Calculated properties

In-Zn-O in the amorphous phase (In:Zn at. ratio 5:1), In atom (bonded to 5 O; 2.44 Å from the defect) at an O vacancy (charge 0; the missing O was bonded to 4 In; nearest metals In at 1.9 Å, In at 1.9 Å, In at 2.3 Å, In at 2.4 Å and In at 3.8 Å)
functional: r2SCAN
remark: not checked against measurements; a learned potential made the glass; it may ionize in a larger cell; with the core hole its sign may differ
initial-state indium 1s core-electron binding energy minus its mean value in the film without defects: 0.25 eV
In 1s binding energy shift in the initial-state approximation, relative to the same atom without the defect: 0.22 eV

OH-terminated α-cristobalite SiO2(101) with 4.9 OH nm⁻² as single silanols, reaction Ga-O-H* + SiH(NMe2)3 → Ga-O-SiH(NMe2)2* + HNMe2 (next cycle's ligand exchange; following O-H* + GaMe3 → O-GaMe2* + CH4 and then O-GaMe2* + H2O → O-GaMe(OH)* + CH4 and then O-GaMe(OH)* + H2O → O-Ga(OH)2* + CH4; the grafted Ga is bonded to one O and one OH of the surface), 1.63 nm² cell
functional: HSE06-D3(BJ)//r2SCAN+rVV10
remark: not checked against measurements; the by-product is still bonded; the starting surface has a lower form
ΔE_rxn from separated reactants to products still adsorbed on the surface: -0.91 eV

hafnon (HfO4Si), Si–Si defect pair (Si_Hf–Si_Hf), charge +1, spin 1/2, about C1 symmetry
functional: r2SCAN on HSE06 geometries
total spin population on the Hf atoms: -0.01 electrons
total spin population on the O atoms: 1.02 electrons
total spin population on the Si atoms: -0.01 electrons

Ca_Zn substitutional defect at the 180° DW on (21-30) in wz-ZnO, an IDB* with a kink every 2½ cells, whose step moves those kinks, charge 0, one defect per 89 Å² of wall
functional: PBEsol on r2SCAN+rVV10 geometries
remark: not checked against measurements
barrier to the wall stepping through the defect in the more favorable direction: 0.365 eV
ΔE‡ of the domain-wall step through the defect, harder direction: 0.370 eV
E_a for domain-wall motion past the defect (overall, easy direction): 0.585 eV
ΔE_barrier for the DW to pass the defect, overall, harder direction: 0.625 eV
domain-wall propagation barrier in the absence of the defect, at equal wall area: 0.482 eV

amorphous In-Zn oxide (In:Zn = 2:1), In atom (bonded to 6 O at 2.07 to 2.37 Å), defect-free, quenched sample 6
functional: HSE06 on r2SCAN geometries
remark: such values missed their lab check, which had only other elements; a learned potential made the glass
quadrupole coupling constant C_Q of ¹¹⁵In: -272 MHz

additional gold atom in the amorphous Si3N4 matrix, charge -1, Fermi level at mid-gap, mean over cells' lowest sites
functional: r2SCAN+rVV10 on r2SCAN geometries
remark: not checked against measurements; a learned potential made the glass; the guest binds to a flaw of the glass in some cells
formation energy in the Au-rich limit (bulk Au reference): 1.86 eV
solution energy relative to a free Au atom: -1.96 eV

pristine InP(110), Si atom (in Cl5Si2; bonded to 2 Cl and Si, and to P of the surface) of reacted Si2Cl6 (split into Cl5Si2 (on P) and Cl (on In)), coverage 0.68 per nm²
functional: HSE06 ΔSCF on r2SCAN+rVV10 geometries
remark: its lab check passed, but had no case like this; other products may be lower
Si 2p3/2 binding energy (referenced to the vacuum level of the adsorbate-free surface, calibrated to one measured line): 107.17 eV

Zr (P63/mmc, #194), F in an interstitial position (F_i), under 1 bar each of HF and H2, if no compound forms
functional: r2SCAN
remark: not checked against measurements; beyond the dilute limit, so only a formal value
log10 of the fluorine solubility (atoms per host atom) at 100 °C: 15.4
log10 of the fluorine solubility (atoms per host atom) at 400 °C: 6.6
log10 of the fluorine solubility (atoms per host atom) at 800 °C: 2.6

additional zinc atom in the amorphous Ta50C25N25 matrix, relaxed from the largest voids, mean over sites
functional: r2SCAN
remark: this method missed its lab check; a learned potential made the glass; single hops understate the barrier to diffusion
smallest single-jump activation barrier: 1.53 eV
solution energy at the saddle point of the lowest-barrier hop, relative to bulk Zn: 2.53 eV

β-Si3N4(0001) with 6.0 NH2 and 6.0 NH per nm², band of the rock of NH2 bonded to N (mixed with the bend of NH bonded to Mo and N; wag of NH2 bonded to two Si; one mode per cell) at the reacting site after the step N-MoF5* + N2H4 → N-MoF4(NHNH2)* + HF (earlier: MoF6 binds at N-H and loses F as HF; one surface proton had also moved), 1.5 nm² cell
functional: PBEsol
remark: such values missed their lab check in r2SCAN+rVV10; the product may have lower forms
harmonic frequency: 1165 cm⁻¹

C interstitial near the nitrided SiO2/4H-SiC interface on the polar (0001) and (000-1) faces, 2.2 Å into the amorphous SiO2 from interface 2, the C face, (000-1), of 4H-SiC against nitrided SiO2, bonded to 1 O + 1 Si at charge +2, bonded to 1 O + 2 Si at charge -2, Fermi level at the VBM of 4H-SiC, against graphite
functional: HISS
remark: one site in one model; includes a wider rearrangement of the stack; not checked against measurements
formation energy of the defect with charge q = +1: 3.72 eV
formation energy of the defect with charge q = 0: 4.36 eV

gaseous Co(CO)2(NO)(SMe2), name: dicarbonyl(dimethyl sulfide)(nitrosyl)cobalt
functional: ωB97M-V//ωB97X-D3(BJ)
remark: not checked against measurements; spin-contaminated
ionization energy (adiabatic): 6.72 eV
VEA: 0.06 eV
AEA (anion consists of loosely bound fragments): 0.79 eV
anion vertical detachment energy (anion consists of loosely bound fragments): 2.20 eV

Si28B24N54C8H10 model of amorphous SiBCN with 8 at.% hydrogen, reaction Si-C + CH3OH → Si-OCH3 + H-C of one molecule with one Si-C bond, at one 1.9 Å bond picked as typical, with the attacked Si bonded to 2 N and 2 C, and the leaving C to 2 B and 2 Si at angles of 95°, 115° and 130° to the bond
functional: PBE0-D3(BJ) on r2SCAN+rVV10 geometries
remark: barely checked against measurements; the glass is a bond-switching model; other bonds change too; this glass's gap and easiest reactions may be those of defects; probably about 0.2 eV too low, to judge by coupled cluster on molecules; the attacked bond doesn't fully break
energy of the activated complex relative to the free gas and the bare glass: 3.14 eV

A-La2O3, Si–N defect pair (Si_La–N_O), charge +1, spin 1/2, on the O site with 6 La at a mean 2.73 Å, about Cs symmetry, nucleus: Si with 4 O at 1.65 to 1.68 Å, part of the defect, 3.62 Å from the atom with the most spin
functional: PBEsol on HSE06 geometries
remark: this charge is never the stable one
N↑ − N↓ in the atom's Voronoi cell: 0.000 electrons

barium-doped Hf0.5Zr0.5O2 in the polar Pca2_1 phase, Ba on 6.25% of cation sites with compensating V_O on 3.12% of O sites, clamped to the polar phase's (001) plane at 0% biaxial strain, in its own lowest orientation, one quasi-random Hf15Zr15Ba2O62 cell
functional: r2SCAN+rVV10
mean net Bader charge of Ba: 1.53 e
mean net Bader charge of Hf: 2.72 e
mean net Bader charge of Zr: 2.67 e
mean net Bader charge of O: -1.35 e

m-WO3(001)-supported Rh_5 cluster (bare support), unreacted with the surface
functional: PBEsol
remark: the same calculation in r2SCAN+rVV10 missed its lab check; may include a change of the surface itself; the flat form isn't level
energy of the heaped or upright form relative to the flat-lying form: -1.73 eV